Calculated properties

* rhombohedral TiBaO₃ (R3m), Bi atom occupying a Ba lattice site, optimal growth conditions for doping, Bi at 0 eV and Ba at -4.71 eV on a chemical-potential scale where the pure elements are 0: r2SCAN with HSE06 band edges + a polaron self-interaction correction (remark: not checked against measurements) formation energy in the 0 charge state with the Fermi level at the valence band maximum 1.07 eV
* α-As2Te3 (C2/m), Ba on As's site, on the 4i site with 3 Te neighbours at a mean 2.67 Å, in the growth that favours it most, with chemical potentials relative to the elements of -4.29 eV for Ba and 0 eV for As: r2SCAN+rVV10 with HSE06 band edges (remark: a lower state may be missing; not checked against measurements) formation energy in the -1 charge state with the Fermi level at the valence band maximum 1.54 eV, defect formation energy E^f for a mid-gap Fermi level 1.16 eV
* C-type Dy₂O₃, Ru atom occupying a Dy lattice site, substitutional 8a site bonded to 6 O, mean bond length at the site 2.28 Å, atoms exchanged with the pure elemental phases: HSE06 (remark: a hybrid suits this metal reservoir poorly; the guest's 4f shell is frozen; not checked against measurements) formation energy in the -3 charge state with the Fermi level at the valence band maximum 21.96 eV
* ordered PbZr₀.₅Ti₀.₅O₃ (R3m), Ru atom occupying a Zr lattice site, atoms exchanged with reservoirs of the pure elements: HSE06 (remark: a hybrid suits this metal reservoir poorly; not checked against measurements) formation energy in the -1 charge state with the Fermi level at the valence band maximum 9.86 eV, formation energy in the -2 charge state with the Fermi level at the valence band maximum 12.21 eV